DFT results

r2SCAN+rVV10 predicts that a neutral missing Cl atom (v_Cl) (site 1 of 2) in In2LaKCl6 (R3) (30-atom cell) has a net spin magnetic moment per cell of 1 Bohr magnetons and a highest spin moment of any atom of 0.169 Bohr magnetons.
PET-MAD-S 1.6+D3(BJ) (machine-learned potential) gives Ge incorporated on the Sn sublattice (Ge_Sn) in CZTS (P-42c) (1 in 4) an energy of substitution of 0.13 eV.
HISS predicts that Pb substituting for Sb in CaPt7Sb2P2 (I4/mmm) (1 in 4) has a density of electronic states g(E) within roughly 0.4 eV on either side of the Fermi level of 0.287 states/eV per atom.
N12 predicts that a thin (10-11)-oriented layer of silica (about 14 Å thick) has an E_vac − E_CBM of 4.46 eV.
HSE06 predicts that the (110) Al5Ni2RuTi2 surface (P4/mmm) (4.1 Å film) has a density of electronic states g(E) within roughly 0.2 eV on either side of the Fermi level of 0.312 states/eV per atom, an electron spin polarization in an energy window around E_F of -16.41 % and a highest spin moment of any atom of 0.863 Bohr magnetons.
HSE03 gives Zn incorporated on the Al sublattice (Zn_Al) in AlCu2Ni (P4/mmm) (25% Zn) a density of electronic states g(E) within roughly 0.4 eV on either side of the Fermi level of 0.311 states/eV per atom.
MS0 gives K2SBrCl5 (I4mm) a directionally averaged hole effective mass (harmonic mean) of 1.733 m₀ and an energy relative to the composition-weighted average of K2SCl6 and K2SBr6 in their Fm-3m forms of 3.699 meV/atom.
r2SCAN+SOC predicts that the (010) Mo4Nb surface (Fmmm) (4.5 Å film) (remark: doubtful: it includes the strain energy of another functional's geometry) has a γ_surf of 2.78 J/m^2.
WC predicts that ScIn3O6 (R-3) has a computed band gap of 1.92 eV.
HSE06 predicts that ordered Cd0.75Hg0.25Te (Amm2) (remark: doubtful: it includes the strain energy of another functional's geometry) has an energy relative to the composition-weighted average of CdTe and HgTe in their P42/mnm forms of 2.047 meV/atom.
PBEsol gives Al4InP4As (Imm2) a minimum optical phonon frequency ω_min at the Γ point (imaginary modes negative) of 58.92 1/cm.
HSE06 gives Nb incorporated on the Se sublattice (Nb_Se) in copper selenate (C2/c) (1 in 6) a computed E_gap (HOMO-LUMO) of 0.135 eV, a net spin magnetic moment per cell of 5 Bohr magnetons and a highest spin moment of any atom of 0.769 Bohr magnetons.
HLE16 predicts that Cu substituting for W in scheelite SrWO4 (I41/a) (1 in 8) has a net spin magnetic moment per cell of 4.998 Bohr magnetons and a highest spin moment of any atom of 0.956 Bohr magnetons.
PBEsol+DMFT gives a neutral Sn-on-Ta antisite in TaFe2Sn (Fm-3m) (32-atom cell) (remark: not the ground state) a largest paramagnetic-state d-shell local moment at long times of 0.907 Bohr magnetons and a max. d-shell μ_inst of 1.862 Bohr magnetons.
HSE06 gives a neutral missing Ir atom (v_Ir) in Al3Cu2Ir2Ru3 (P-1) (30-atom cell) a density of electronic states g(E) within roughly 0.4 eV on either side of the Fermi level of 0.571 states/eV per atom.
OFR2 predicts that Ga substituting for Al in LaZnAl (P4/nmm) (1 in 8) has a density of electronic states g(E) within roughly 0.4 eV on either side of the Fermi level of 0.759 states/eV per atom.